Calculated properties

the gas-phase dissociation IrCl3⁺ → IrCl2⁺ + Cl by ωB97M-V//ωB97X-D3(BJ) (remark: not checked against measurements; a ground state's spin is unsure) → dissociation energy at 0 K 2.83 eV
O vacancy near the interface of SiO2 on Si-strained Si0.5Ge0.5(001), 0.7 Å into the amorphous SiO2 from interface 2, at a site bonded to 2 Si by HSE (remark: one site in one model; shallow levels aren't counted) → stable charge across the gap of Si0.5Ge0.5 0.00 e
the reaction Ni(dmap)2* → Ni(dmap)* + dmap* on Al/Ni-terminated NiAl(110), dmap: 1-dimethylamino-2-propoxide by r2SCAN+rVV10//rev-vdW-DF2 (remark: the same calculation in rev-vdW-DF2 missed its lab check; the barrier may be far too high, as the path may not begin at the reactant's lowest pose; DFT didn't follow the whole path) → activation barrier from the adsorbed reactant 1.10 eV, energy of the transition state relative to the gas-phase reactant -1.40 eV
the gas-phase dissociative ionization e⁻ + HfF3Cl → HfF3⁺ + Cl + 2 e⁻ by PBE0-D3(BJ)//ωB97X-D3(BJ) (remark: not checked against measurements) → thermochemical threshold energy at 0 K 13.28 eV